- BeCSiTh2 (space group P21/m, monoclinic): DFT-r2SCAN mean imaginary dielectric constant ε₂ due to interband transitions at wavelengths of 800 to 2500 nm 31
- Hf5ZrN5 (hafnium zirconium nitride) (space group C2/m, monoclinic): DFT-r2SCAN ε′(633 nm) -8.9, imaginary relative permittivity (2nk) at 633 nm 17
- AuCuSe3Te (space group P21/m, monoclinic): DFT-r2SCAN formation energy from the elements -0.09 eV atom⁻¹
- BaSrMgWO6 (space group F-43m): DFT-r2SCAN G-modulus 87.2 GPa, modulus of elasticity in tension 217 GPa, Poisson's ratio 0.24, D_calc 6.82 g/cm³, B 140 GPa, universal anisotropy 0.09
- hexagonal RuScSi: DFT-r2SCAN plasma frequency 2.45 eV, rms electron group velocity at EF 4.13 ×10⁵ m/s, λ × ρ0 36.4 ×10⁻¹⁶ Ω m², ωp,min 0.99 eV, largest intraband plasma frequency 4.01 eV, resistivity scaling figure of merit ρλ for the best axis 13.9 ×10⁻¹⁶ Ω m²
- Ca3Fe5Sn3O16 (calcium iron tin oxide) (space group Pm, monoclinic): r²SCAN+U Fermi-level density of states g(EF) in the presence of SOC 0.06 per eV per atom
- W5As4 (tungsten arsenide) (space group I4/m, tetragonal): DFT-r2SCAN elastic tensor component C11 297 GPa, elastic tensor component C12 156 GPa, elastic tensor component C13 113 GPa, elastic tensor component C33 296 GPa, elastic tensor component C44 114 GPa, elastic tensor component C66 129 GPa
- TlHg2UCl6 (thallium mercury uranium chloride) (space group Fm-3m, cubic): r²SCAN+U occupation n_5f per U atom 2.6, VBM-referenced center of mass of the occupied U 5f partial DOS -1.92 eV, occupation n_3p per Cl atom 5.2, VBM-referenced center of mass of the occupied Cl 3p partial DOS -2.58 eV